Computed values

Task: estimate the RPBE ΔSCF on r²SCAN+rVV10 geometries result for a surface Ni atom (bonded to H and 9 Ni; level with the adsorbate-free surface's top heavy atom; one of 2 alike) beside the adsorbed product of the step SiH4 → SiH3* + H* on bare Ni(111) (coverage 1.20 per nm²) (remark: its lab check passed, but had no case like this; its calibration, in a metal, may not carry over; the product may have lower forms; about the mean of a spin-split line).
Answer: core-level Ni 2p3/2 binding energy (from the Fermi level, calibrated to one measured line) 851.86 eV

Task: estimate the r²SCAN ΔSCF on r²SCAN+rVV10 geometries result for a surface Ni atom (bonded to 4 Si, and to C and Al of the adsorbate; 0.3 Å above the adsorbate-free surface's top heavy atom) beside intact adsorbed AlMe2(OiPr) on clean NiSi(010) (Pnma setting, b the shortest axis) (coverage 0.44 × 10¹⁴ cm⁻²) (remark: its lab check passed, but had no case like this; the thin slab distorts; the surface is metastable, as it has a lower form; its calibration, in a metal, may not carry over; at best metastable, as a reacted form is lower).
Answer: core-level Ni 2p3/2 binding energy (from the Fermi level, calibrated to one measured line) 852.90 eV

Q: What does RPBE ΔSCF on r²SCAN+rVV10 geometries give for a surface Ni atom (bonded to 6 Al and 4 Ni, and to C of the adsorbate; level with the adsorbate-free surface's top heavy atom) beside adsorbed MgCp2 (with a ligand detached from its metal) on bare NiAl (110) substrate (coverage 1.08 × 10¹⁴ cm⁻²) (remark: its lab check passed, but had no case like this; partly dissociated, with a bond stretched by over 18%)?
A: The core-level Ni 2p3/2 binding energy (from the Fermi level, calibrated to one measured line) is 852.73 eV and the core-level Ni 2p3/2 binding-energy shift (relative to the substrate's own line) is -0.14 eV.